Simulation summary

wurtzite InN [P63mc] / LDA / softest optical mode frequency at q = 0 (negative if unstable): 84.98 cm-1
orthorhombic Pt<sub>5</sub>Ni<sub>7</sub> [#47] / MACE-MPA-0 (machine-learned potential) / softest optical mode frequency at q = 0 (negative if unstable): 70.93 cm-1
cubic Ba<sub>2</sub>RuZnO<sub>6</sub> [#225] / HSE06 (remark: not the ground state) / softest optical mode frequency at q = 0 (negative if unstable): -133.7 cm-1
orthorhombic Na<sub>2</sub>CuBr<sub>4</sub> [#65] / PBEsol / softest optical mode frequency at q = 0 (negative if unstable): -54.70 cm-1
tetragonal ordered Cd<sub>0.25</sub>Hg<sub>0.5</sub>Zn<sub>0.25</sub>Te [#82] / SevenNet-l3i5 (machine-learned potential) / softest optical mode frequency at q = 0 (negative if unstable): 23.25 cm-1
SmSc2O4Cl [P4/mmm] / SevenNet-l3i5 (machine-learned potential) / softest optical mode frequency at q = 0 (negative if unstable): -104.9 cm-1
rock-salt TlCl [Fm-3m], -2% biaxial strain in the (110) plane / PET-OMat-S (machine-learned potential) / softest optical mode frequency at q = 0 (negative if unstable): 60.39 cm-1
orthorhombic ScCuAlSn [#47] / HSE06 / softest optical mode frequency at q = 0 (negative if unstable): 55.27 cm-1